First-principles data

- (010)-oriented GeSi2N4 surface (space group P2_1/m, no. 11), 7.4 Å thick film: PBEsol surface energy 2.63 J/m2
- TaW (space group Cmmm), (010) surface, 9.2 Å film: LDA (remark: doubtful: it includes the strain energy of another functional's geometry) surface energy 3.10 J/m2
- BiSb3SeTe5 (space group Cm), (010) surface, 8.5 Å film: PBE surface energy 0.23 J/m2
- (001)-oriented wolframite-type MoMnO4 surface (space group P2/c, no. 13), 7.5 Å thick film: PBE (remark: not the ground state) surface energy 0.76 J/m2